Task: estimate the DFT (LDA) result for SrPtNi4 in P-6m2.
Answer: electronic density of states near the Fermi level (within about 0.2 eV) 1.462 states/eV per atom, near-EF spin polarization -15.25 % and maximum local spin moment 0.209 Bohr magnetons

Q: What does BLYP give for Hf4BC3 in Pm-3m (+2.4% uniaxial strain along [111])?
A: The cell volume per atom is 13.5 Å^3/atom.

Q: What does r2SCAN+SOC give for VGe2 in I4/mmm?
A: The E_form is -0.08 eV atom⁻¹.

Q: What does revTPSS give for BaTiO3 in Amm2 (+4.5% shear strain between [010] and [100]) (remark: doubtful)?
A: The computed electronic band gap is 1.72 eV.
In experiments on unstrained BaTiO3 (P4mm), the band gap is 3.4 eV (bulk).

Task: estimate the DFT-PBEsol result for CaLi4P2 in R-3m.
Answer: cell volume per atom 16.1 Å^3/atom

Task: estimate the optB88-vdW result for Ta2Se3 in P21/m (+1.5% strain applied along the [100] axis).
Answer: electronic density of states near the Fermi level (within about 0.2 eV) 0.428 states/eV per atom

Q: What does MS1 give for RaSnCl6 in R-3?
A: The E_form is -1.61 eV atom⁻¹.

Q: What does r2SCAN+rVV10 give for PtCuNi in P3m1 (remark: doubtful)?
A: The magnetic moment per atom is 0.29 μB/atom.

Task: estimate the DFT (LDA) result for Fe3Al2Si in P-3m1.
Answer: electronic density of states near the Fermi level (within about 0.2 eV) 0.898 states/eV per atom, near-EF spin polarization -37.95 % and maximum local spin moment 0.390 Bohr magnetons

Q: What does DFT-r2SCAN give for ZrPt2Mg in P42/mmc?
A: The cell volume per atom is 17.4 Å^3/atom.

Q: What does HSE06+D3(BJ) give for TiSe5 in Cmcm (-1.2% equibiaxial strain in (010))?
A: The computed electronic band gap is 0.00 eV.

Q: What does GLLB-SC give for strontium aluminum tantalate in P4/mmm (ordered, space group P4/mmm, 33% unlike pairs)?
A: The computed electronic band gap is 3.05 eV.